| Crystal | Space group | Functional | Remark | Result |
|---|---|---|---|---|
| NaEuPO4 | Ama2 | DFT (r2SCAN) | the magnetic order is undecided | maximum on-site magnetic moment 6.76 μB; J_s 0.87 T; E(lowest non-FM order) − E(FM) 1 meV per magnetic atom |
| lithium cobalt hydride LiCo2H2 | P-3m1 | DFT (PBEsol) | the magnetic order is undecided | maximum on-site magnetic moment 0.94 μB; J_s 0.00 T; magnitude of the spin polarisation P at the Fermi energy 0.0 %; E(lowest non-FM order) − E(FM) -2 meV per magnetic atom |
| Cr2SiO4 | I-42m | r2SCAN+U | - | maximum on-site magnetic moment 3.01 μB; J_s 0.00 T; E(lowest non-FM order) − E(FM) -126 meV per magnetic atom |
| cobalt fluoride Co2F3 | C2/c | r2SCAN+U | the magnetic order is undecided | maximum on-site magnetic moment 2.62 μB; J_s 0.00 T; E(lowest non-FM order) − E(FM) -7 meV per magnetic atom |